Calculated properties

compound  space group  functional  remark  result
CsCl-type GaRu  -  DFT-r2SCAN  metallic, and in good metals electrons carry most of the heat  carrier thermal conductivity at room temperature according to the Wiedemann–Franz law 70 W m⁻¹ K⁻¹; Pugh ratio (K/G) 2.20; longitudinal elastic wave velocity (vl) 5.89 km/s; transverse acoustic velocity 3.13 km/s; mean acoustic wave velocity 3.50 km/s; characteristic Debye temperature Θ 438 K; glass limit of κ_lat 1.2 W m⁻¹ K⁻¹
GaBa₃Ge₃  Imm2, no. 44  DFT-r2SCAN  metallic, and in good metals electrons carry most of the heat  carrier thermal conductivity at room temperature according to the Wiedemann–Franz law 5.8 W m⁻¹ K⁻¹; Pugh ratio (K/G) 1.51; longitudinal elastic wave velocity (vl) 3.58 km/s; transverse acoustic velocity 2.12 km/s; mean acoustic wave velocity 2.35 km/s; characteristic Debye temperature Θ 223 K; glass limit of κ_lat 0.44 W m⁻¹ K⁻¹
Ta4CN  C2/m  DFT-r2SCAN  metallic, and in good metals electrons carry most of the heat  carrier thermal conductivity at room temperature according to the Wiedemann–Franz law 44 W m⁻¹ K⁻¹; Pugh ratio (K/G) 2.01; longitudinal elastic wave velocity (vl) 5.53 km/s; transverse acoustic velocity 3.02 km/s; mean acoustic wave velocity 3.37 km/s; characteristic Debye temperature Θ 421 K; glass limit of κ_lat 1.1 W m⁻¹ K⁻¹
AuNbTiHf  P4mm, no. 99  DFT-r2SCAN  metallic, and in good metals electrons carry most of the heat  carrier thermal conductivity at room temperature according to the Wiedemann–Franz law 25 W m⁻¹ K⁻¹; Pugh ratio (K/G) 3.49; longitudinal elastic wave velocity (vl) 4.15 km/s; transverse acoustic velocity 1.89 km/s; mean acoustic wave velocity 2.13 km/s; characteristic Debye temperature Θ 241 K; glass limit of κ_lat 0.64 W m⁻¹ K⁻¹
Ti4MoN4  I4/m  DFT-r2SCAN  metallic, and in good metals electrons carry most of the heat  electronic thermal conductivity at room temperature from the Wiedemann–Franz law (PBEsol) 28 W m⁻¹ K⁻¹; Pugh ratio (K/G) 1.55; longitudinal elastic wave velocity (vl) 9.14 km/s; transverse acoustic velocity 5.38 km/s; mean acoustic wave velocity 5.97 km/s; characteristic Debye temperature Θ 814 K; glass limit of κ_lat 2.3 W m⁻¹ K⁻¹
AlCuLaSi₂  I4̄m2, no. 119  DFT-r2SCAN  metallic, and in good metals electrons carry most of the heat  carrier thermal conductivity at room temperature according to the Wiedemann–Franz law 28 W m⁻¹ K⁻¹; Pugh ratio (K/G) 2.12; longitudinal elastic wave velocity (vl) 5.50 km/s; transverse acoustic velocity 2.96 km/s; mean acoustic wave velocity 3.30 km/s; characteristic Debye temperature Θ 374 K; glass limit of κ_lat 0.92 W m⁻¹ K⁻¹
Ir₄Mn  I4/m, no. 87  DFT-r2SCAN  metallic, and in good metals electrons carry most of the heat  electronic thermal conductivity at room temperature from the Wiedemann–Franz law (PBEsol) 37 W m⁻¹ K⁻¹; Pugh ratio (K/G) 1.65; longitudinal elastic wave velocity (vl) 5.25 km/s; transverse acoustic velocity 3.04 km/s; mean acoustic wave velocity 3.38 km/s; characteristic Debye temperature Θ 417 K; glass limit of κ_lat 1.1 W m⁻¹ K⁻¹
Pd₃CaGe  P4mm, no. 99  DFT-r2SCAN  metallic, and in good metals electrons carry most of the heat  carrier thermal conductivity at room temperature according to the Wiedemann–Franz law 76 W m⁻¹ K⁻¹; Pugh ratio (K/G) 2.81; longitudinal elastic wave velocity (vl) 4.52 km/s; transverse acoustic velocity 2.22 km/s; mean acoustic wave velocity 2.49 km/s; characteristic Debye temperature Θ 280 K; glass limit of κ_lat 0.71 W m⁻¹ K⁻¹